Computed values

Formula & Symmetry & Case & Method & Result \\
\hline
MnFe$_{2}$PtGe$_{2}$ & P3m1 & - & GGA-PBEsol & magnetic moment per atom 1.12 μB/atom \\
GeAs$_{2}$S$_{2}$Te$_{2}$ & Cm & at a pressure of 4 GPa & rev-vdW-DF2 & cell volume per atom 24.3 Å³ per atom \\